| crystal | space group | functional | energy of formation [eV per atom] |
|---|---|---|---|
| hexagonal Sc4Zr5 | P-6m2, #187 | DFT (r2SCAN) | 0.02 |
| K2I4O11 | C2/c | hybrid DFT (HSE06) | -0.53 |
| monoclinic SrNb2Si4O14 | Pc, #7 | DFT (r2SCAN) | -3.04 |
| trigonal La2Np3O8Se | P-3m1, #164 | r2SCAN+U | -3.56 |